DFT results

Q: What does r²SCAN give for V3S in P42/nbc?
A: The shear modulus is 101 GPa and the Young's modulus is 263 GPa.